surface reaction Rh(acac)2(ads) → Rh(CH$_3$C(O)CHC(CH$_2$)O)(acac)(ads) + H(ads) on Rh(111), acac: acetylacetonate by harmonic transition-state theory on r2SCAN+rVV10//rev-vdW-DF2 (remark: the same calculation in rev-vdW-DF2 missed its lab check on barriers; the slab's lower magnetic state isn't used) → log10 of the forward rate constant in s⁻¹ (200 °C) 10.8, log10 of the forward rate constant in s⁻¹ (300 °C) 11.3, log10 of the forward rate constant in s⁻¹ (400 °C) 11.7, log10 of the backward rate constant in s⁻¹ (300 °C, per site at unit coverages) 5.7
the reaction CHNH* → CNH* + H* on Ni-terminated δ-Ni2Si(100) (axes b < a < c) by harmonic transition-state theory on rev-vdW-DF2 (remark: this method missed its lab check on barriers) → log10 of the forward rate constant in s⁻¹ (200 °C) 4.8, log10 of the forward rate constant in s⁻¹ (300 °C) 6.5, log10 of the forward rate constant in s⁻¹ (400 °C) 7.7, log10 of the backward rate constant in s⁻¹ (300 °C, per site at unit coverages) 7.4
reaction Ir(CH2CHCHCH2)(Cp)* + O* → Ir(CH2CHCHCH2)* + cyclo[CH(O)CHCHCHCH]* on Ir(111) by harmonic transition-state theory on RPBE//rev-vdW-DF2 (remark: the path may rise further; only an estimate, as no saddle converged) → log10 of the forward rate constant in s⁻¹ (200 °C, per site at unit coverages) -1.7, log10 of the forward rate constant in s⁻¹ (300 °C, per site at unit coverages) 0.8, log10 of the forward rate constant in s⁻¹ (400 °C, per site at unit coverages) 2.6, log10 of the backward rate constant in s⁻¹ (300 °C, per site at unit coverages) -14.4
MoF$_5$(a) + H(a) → MoF$_4$(a) + HF(a) reaction on the Si-terminated (10$\bar{1}$1) slab of hexagonal MoSi$_2$ by harmonic transition-state theory on optB88-vdW//rev-vdW-DF2 (remark: the same calculation in rev-vdW-DF2 missed its lab check on barriers; the surface itself rearranges) → log10 of the forward rate constant in s⁻¹ (200 °C, per site at unit coverages) -4.6, log10 of the forward rate constant in s⁻¹ (300 °C, per site at unit coverages) -1.4, log10 of the forward rate constant in s⁻¹ (400 °C, per site at unit coverages) 0.9, log10 of the backward rate constant in s⁻¹ (300 °C, per site at unit coverages) 5.3
SiHBr$_2$* → SiBr$_2$* + H* on Si-terminated TiSi(210) (b < c < a) by harmonic transition-state theory on optB88-vdW//rev-vdW-DF2 (remark: the same calculation in rev-vdW-DF2 missed its lab check on barriers) → log10 of the forward rate constant in s⁻¹ (200 °C) 6.5, log10 of the forward rate constant in s⁻¹ (300 °C) 7.7, log10 of the forward rate constant in s⁻¹ (400 °C) 8.5, log10 of the backward rate constant in s⁻¹ (300 °C, per site at unit coverages) 8.5
the reaction CH2CH* → C2H2* + H* on Al/Ni-terminated NiAl(110) by harmonic transition-state theory on r2SCAN+rVV10//rev-vdW-DF2 (remark: the same calculation in rev-vdW-DF2 missed its lab check on barriers) → log10 of the forward rate constant in s⁻¹ (200 °C) 8.6, log10 of the forward rate constant in s⁻¹ (300 °C) 9.4, log10 of the forward rate constant in s⁻¹ (400 °C) 9.9, log10 of the backward rate constant in s⁻¹ (300 °C, per site at unit coverages) 4.5
loss of the N(CH$_3$)$_2$ ligand from Mo(N(CH$_3$)$_2$)* to give Mo* + N(CH$_3$)$_2$* on the Si termination of Mo$_5$Si$_3$(110) by harmonic transition-state theory on r2SCAN+rVV10//rev-vdW-DF2 (remark: the same calculation in rev-vdW-DF2 missed its lab check on barriers) → log10 of the forward rate constant in s⁻¹ (200 °C) -3.0, log10 of the forward rate constant in s⁻¹ (300 °C) -0.3, log10 of the forward rate constant in s⁻¹ (400 °C) 1.6, log10 of the backward rate constant in s⁻¹ (300 °C, per site at unit coverages) 4.9
cyclo[CH(SiCl$_2$)CHCHCHCH]* → Cp(ads) + SiCl$_2$* on the Co/Si-terminated (100) surface of CoSi by harmonic transition-state theory on r2SCAN+rVV10//rev-vdW-DF2 (remark: the same calculation in rev-vdW-DF2 missed its lab check on barriers; the slab's lower magnetic state isn't used) → log10 of the forward rate constant in s⁻¹ (200 °C) 5.9, log10 of the forward rate constant in s⁻¹ (300 °C) 7.2, log10 of the forward rate constant in s⁻¹ (400 °C) 8.2, log10 of the backward rate constant in s⁻¹ (300 °C, per site at unit coverages) 8.5